{"formula": "Ta2Nb", "sg": "P-3m1", "case": "(10-10) surface, 12.0 Å film", "xc": "SCAN", "surface energy [J/m²]": 2.83}
{"formula": "LuAgTe2", "sg": "P-421m", "case": "(100) surface, 13.7 Å film", "xc": "r2SCAN+SOC", "remark": "doubtful: it includes the strain energy of another functional's geometry", "surface energy [J/m²]": 0.45}
{"formula": "TiPd2Sn", "sg": "I4/mmm", "case": "(100) surface, 6.4 Å film", "xc": "TM", "remark": "doubtful: it includes the strain energy of another functional's geometry", "surface energy [J/m²]": 1.86}
{"formula": "V4Cr2Mn3", "sg": "P-3m1", "case": "(10-11) surface, 12.6 Å film", "xc": "WC", "remark": "doubtful: it includes the strain energy of another functional's geometry", "surface energy [J/m²]": 3.67}
{"formula": "Pt8Sb", "sg": "I4/mmm", "case": "(110) surface, 11.9 Å film", "xc": "DFT-PBEsol", "surface energy [J/m²]": 2.18}
{"formula": "Zn5S4Te", "sg": "I-4", "case": "(100) surface, 4.3 Å film", "xc": "r2SCAN+D3(BJ)", "surface energy [J/m²]": 0.91}
{"formula": "cobalt aluminide (CoAl)", "sg": "P3m1", "case": "(11-20) surface, 8.0 Å film", "xc": "r2SCAN+rVV10", "remark": "doubtful: it includes the strain energy of another functional's geometry", "surface energy [J/m²]": 1.87}
{"formula": "Ca6NiSb2", "sg": "P-62m", "case": "(10-10) surface, 7.1 Å film", "xc": "SevenNet-l3i5 (machine-learned potential)", "surface energy [J/m²]": 0.42}
{"formula": "BaSrCu2Si2", "sg": "P-3m1", "case": "(11-20) surface, 8.2 Å film", "xc": "r2SCAN+SOC", "remark": "doubtful: it includes the strain energy of another functional's geometry", "surface energy [J/m²]": 0.92}
{"formula": "BaRhPtIn2", "sg": "P4/nmm", "case": "(100) surface, 7.0 Å film", "xc": "DFT-HSE06", "remark": "doubtful: it includes the strain energy of another functional's geometry", "surface energy [J/m²]": 0.86}
{"formula": "BiGaSe3", "sg": "P21/m", "case": "(110) surface, 13.9 Å film", "xc": "SOGGA", "remark": "doubtful: it includes the strain energy of another functional's geometry", "surface energy [J/m²]": 0.26}
{"formula": "Pd4Au2Cu5", "sg": "C2/m", "case": "(100) surface, 19.2 Å film", "xc": "EAM (force field)", "surface energy [J/m²]": 1.70}
{"formula": "BaIrO5", "sg": "P-1", "case": "(010) surface, 11.6 Å film", "xc": "MS-PBEl", "remark": "doubtful: it includes the strain energy of another functional's geometry", "surface energy [J/m²]": 0.27}
{"formula": "Sc4Ru2PdGa", "sg": "R-3m", "case": "(11-20) surface, 6.8 Å film", "xc": "DFT-PBEsol", "surface energy [J/m²]": 1.67}
{"formula": "Hf6GaSb2", "sg": "P-62m", "case": "(10-10) surface, 13.0 Å film", "xc": "DFT-r2SCAN", "surface energy [J/m²]": 1.72}
{"formula": "YAuSi", "sg": "P-62m", "case": "(10-10) surface, 6.0 Å film", "xc": "r2SCAN+rVV10+SOC", "remark": "doubtful: it includes the strain energy of another functional's geometry", "surface energy [J/m²]": 1.85}
{"formula": "SrAgBi", "sg": "R-3m", "case": "(11-20) surface, 5.0 Å film", "xc": "DFT-PBEsol", "surface energy [J/m²]": 0.62}
{"formula": "La4YIn5", "sg": "P4/mmm", "case": "(101) surface, 11.2 Å film", "xc": "r2SCAN+SOC", "remark": "doubtful: it includes the strain energy of another functional's geometry", "surface energy [J/m²]": 1.12}
{"formula": "Ti2NiAl", "sg": "I4/mmm", "case": "(100) surface, 6.2 Å film", "xc": "MEAM (force field)", "surface energy [J/m²]": 2.10}
{"formula": "CaPd4Sn2", "sg": "I4/mcm", "case": "(101) surface, 11.6 Å film", "xc": "PET-OMat-S (machine-learned potential)", "surface energy [J/m²]": 0.95}
{"formula": "LaCo2Ga5", "sg": "Immm", "case": "(010) surface, 17.1 Å film", "xc": "DFT-PBEsol", "surface energy [J/m²]": 1.45}
{"formula": "Pt4Ni", "sg": "I4/m", "case": "(110) surface, 12.9 Å film", "xc": "PET-OMat-S (machine-learned potential)", "surface energy [J/m²]": 2.37}
{"formula": "Y4PdZn2Al", "sg": "R-3m", "case": "(10-10) surface, 7.2 Å film", "xc": "DFT-HSE06", "remark": "doubtful: it includes the strain energy of another functional's geometry", "surface energy [J/m²]": 1.26}
{"formula": "Ta3MnRu2", "sg": "P4/mmm", "case": "(110) surface, 6.4 Å film", "xc": "MACE-MPA-0 (machine-learned potential)", "surface energy [J/m²]": 2.16}
{"formula": "LaIrZn", "sg": "P-6m2", "case": "(11-20) surface, 6.5 Å film", "xc": "PET-OMat-S (machine-learned potential)", "surface energy [J/m²]": 1.02}
{"formula": "theta-Al2Cu", "sg": "I4/mcm", "case": "(101) surface, 5.6 Å film", "xc": "EAM (force field)", "surface energy [J/m²]": 1.22}
{"formula": "NbW3", "sg": "Fm-3m", "case": "(110) surface, 9.0 Å film", "xc": "DFT-PBEsol", "surface energy [J/m²]": 3.32}
{"formula": "Ta2Ru", "sg": "P4/mmm", "case": "(110) surface, 4.5 Å film", "xc": "DFT-r2SCAN", "surface energy [J/m²]": 2.58}
{"formula": "Cs2TcBr4I2", "sg": "I4/mmm", "case": "(101) surface, 12.4 Å film", "xc": "r2SCAN+SOC", "remark": "doubtful: it includes the strain energy of another functional's geometry", "surface energy [J/m²]": 0.09}
{"formula": "Zr3Ni2Si4", "sg": "C2/m", "case": "(010) surface, 7.8 Å film", "xc": "DFT (LDA)", "remark": "doubtful: it includes the strain energy of another functional's geometry", "surface energy [J/m²]": 2.37}
{"formula": "Co2Pd2Ni", "sg": "R3m", "case": "(11-20) surface, 5.2 Å film", "xc": "DFT-r2SCAN", "remark": "doubtful: it includes the strain energy of another functional's geometry", "surface energy [J/m²]": 1.81}
{"formula": "Sc3As2Se", "sg": "Immm", "case": "(001) surface, 11.5 Å film", "xc": "optB88-vdW", "remark": "doubtful: it includes the strain energy of another functional's geometry", "surface energy [J/m²]": 1.72}